DFT results

compound & space group & method & remark & enthalpy of formation [eV per atom] \\
\hline
HfNi6Ge & P-6m2 & PBEsol & - & -0.33 \\
Ga4SnO8 & C2/m & MACE-MPA-0 (machine-learned potential) & - & -1.97 \\
HfNb2 & P-62m & r2SCAN+rVV10 & doubtful: it includes the strain energy of another functional's geometry & 0.27 \\
MgIn2HfO6 & R3 & LDA & doubtful: it includes the strain energy of another functional's geometry & -2.73 \\
CsLiHgSe2 & I-4m2 & PET-OMat-S+D3(BJ) (machine-learned potential) & - & -0.93 \\
MoCu2 & C2/c & PBEsol & - & 0.29 \\
La2Zn2GeSn & P-6m2 & SCAN+rVV10 & - & -0.77 \\
MoNb2CN2 & I4/mmm & PET-MAD-S 1.6 (machine-learned potential) & - & -0.75 \\
Mg3TaN3 & Cmcm & PET-OMat-S (machine-learned potential) & - & -0.81 \\
Li2AuCuTe2 & P-6m2 & vdW-DF & doubtful: it includes the strain energy of another functional's geometry & -0.34 \\
In2AlGaB2As6 & P1 & optB88-vdW & doubtful: it includes the strain energy of another functional's geometry & -0.07 \\
HfSc2Ru3 & P4/mmm & MACE-MPA-0 (machine-learned potential) & - & -0.66 \\
GeCu & P63/mmc & vdW-DF3-opt2 & doubtful: it includes the strain energy of another functional's geometry & 0.06 \\
In4PBiSb2 & R3m & HSE06 & doubtful: it includes the strain energy of another functional's geometry & -0.16 \\
ReMn2Ga & Fm-3m & r2SCAN & doubtful: the cells may be in different spin or electronic states, so their differences needn't come from the stated change & 0.13 \\
Sc4InAl3N8 & R3m & r2SCAN & - & -1.53 \\